Simulation summary

PET-OMAD-S (machine-learned potential) gives ordered YHf0.5Ti1.5Ir2 (space group C222, No. 21) (uniaxially strained by -1.6% along [100]) a lowest zone-centre optic mode frequency (negative when imaginary) of 64.29 1/cm. sX-LDA predicts that AgCdCuS3SeSn (space group P1, No. 1) (remark: doubtful: it includes the strain energy of another functional's geometry) has a ΔE_mix vs. I-4 AgCuCdSnSe4 and I-4 AgCuCdSnS4 of 2.130 meV/atom. DFT-LDA gives Zr2MoPt (space group Fm-3m) a lowest zone-centre optic mode frequency (negative when imaginary) of 148.5 1/cm. HSE06 hybrid DFT gives CaB2GeO6 (space group R-3) a calculated band gap E_g of 6.68 eV. MACE-MPA-0 (machine-learned potential) predicts that Cu6ScY (space group P4/mmm, No. 123) has a ΔH_f of -0.12 eV/atom. DFT-LDA predicts that CN3Zr4 (space group R-3m, No. 166) has a mean atomic volume of 11.8 Å^3/atom. DFT (PBEsol) gives HfAu4Si (space group Cmmm) a calculated band gap E_g of 0.00 eV. r2SCAN meta-GGA predicts that La2Se6Tl3Y (space group C2/m, No. 12) has an average electronic part of the relative permittivity of 7.020 and a n_∞ (orientational average) of 2.650. r2SCAN meta-GGA gives AlCdGaSSe3 (space group P1, No. 1) an electron effective mass m* of 0.21 m₀. HSE06 hybrid DFT predicts that Al2As3In (space group Imm2, No. 44) (at a pressure of 2 GPa) has a calculated band gap E_g of 1.98 eV. DFT (PBEsol) predicts that CdCsF6Sc (space group P312, No. 149) has a lowest zone-centre optic mode frequency (negative when imaginary) of 56.41 1/cm, an average electronic part of the relative permittivity of 2.146, a n_∞ (orientational average) of 1.465 and a linear birefringence (e-ray index minus o-ray index) of -0.057. HSE06 hybrid DFT predicts that AuInPd4 (space group P3m1, No. 156) has a ΔH_f of -0.18 eV/atom. r2SCAN meta-GGA predicts that Al3Ga4Sb7 (space group R3m, No. 160) has a calculated band gap E_g of 0.74 eV. DFT (PBEsol) predicts that ordered Ba0.25Sr0.75NiSi (space group I4mm, No. 107) has a ΔH_f of -0.54 eV/atom. vdW-DF-cx predicts that KNbO3 (space group P4mm, No. 99) has a calculated band gap E_g of 1.42 eV. DFT (PBEsol) gives Al2As2Cs2S (space group C2/m, No. 12) a mean atomic volume of 28.7 Å^3/atom.